formula  space group  system  functional  remark  result  experiment
orthorhombic FeMoTeO<sub>6</sub>  P2<sub>1</sub>2<sub>1</sub>2  -  r2SCAN+U  -  net magnetic moment μ 0.00 μ_B/atom  -
cubic W<sub>3</sub>Os intermetallic  Pm-3n  -  DFT (r2SCAN)  -  calculated density 19.81 g/cc; formation energy with respect to competing phases 77 meV per atom; crystal binding energy relative to isolated atoms 7.94 eV/atom; Fermi-level density of states 0.85 per eV per atom  W3Os (phase not stated): density = 19.9 g/cm³ (approximate)
monoclinic CaRuF<sub>5</sub> (calcium ruthenium fluoride)  C2/c  -  DFT (PBE)  -  largest local moment 0.61 Bohr magnetons; J<sub>s</sub> 0.11 T; magnitude of the spin polarisation P at the Fermi energy 100 %; FM stabilisation energy against the most favourable competing order 3 meV per magnetic atom  -
tetragonal Pt<sub>3</sub>AgZn<sub>4</sub> intermetallic  I4/mmm  -  DFT (r2SCAN)  -  bulk modulus B<sub>0</sub> 176 GPa  -
rhombohedral Th<sub>2</sub>Be<sub>2</sub>C (thorium beryllium carbide)  R-3m  -  DFT (r2SCAN)  -  bulk modulus B<sub>0</sub> 96 GPa  -
monoclinic CuNi<sub>2</sub>O<sub>2</sub>(BO<sub>3</sub>)  P2/m  -  DFT (r2SCAN)  -  mean atomic volume 9.1 Å3/atom  -
tetragonal TiFeAs (titanium iron arsenide)  I4/mmm  -  DFT (r2SCAN)  the magnetic order is undecided  net magnetic moment μ 0.78 μ_B/atom  -
hexagonal Ta<sub>2</sub>Fe<sub>3</sub>Co intermetallic  P6<sub>3</sub>/mmc  -  DFT (PBE)  -  largest local moment 1.39 Bohr magnetons; J<sub>s</sub> 0.00 T; magnitude of the spin polarisation P at the Fermi energy 0.0 %; FM stabilisation energy against the most favourable competing order -8 meV per magnetic atom  -
hexagonal Zn<sub>2</sub>SeS  P6<sub>3</sub>mc  -  DFT (r2SCAN)  -  heat of formation -0.90 eV/atom  -
Tl2Cu2ZrTe4  P42/nnm  no spin  DFT (r2SCAN)  -  heat of formation -0.50 eV/atom  -
CdMnSe2  P3m1  -  DFT (r2SCAN)  -  calculated density 5.01 g/cc; formation energy with respect to competing phases 12 meV per atom; crystal binding energy relative to isolated atoms 3.18 eV/atom  -
tetragonal CoOs<sub>4</sub>Ir<sub>4</sub> intermetallic  I4/mmm  -  DFT (PBE)  -  heat of formation 0.05 eV/atom  -
AgTcF7  P1  -  r2SCAN+rVV10  -  theoretical minimum direct band gap 0.24 eV  -
triclinic AuIF<sub>8</sub>  P-1  -  r2SCAN+D4  -  calculated density 5.26 g/cc; formation energy with respect to competing phases 45 meV per atom  -
Na2LiAs  P63/mmc  -  r2SCANh  -  mean atomic volume 21.4 Å3/atom  -
monoclinic LaYAsTe  P2<sub>1</sub>/m  -  DFT (PBE)  -  calculated density 6.09 g/cc; formation energy with respect to competing phases -5 meV per atom; crystal binding energy relative to isolated atoms 5.04 eV/atom; Fermi-level density of states 0.45 per eV per atom  -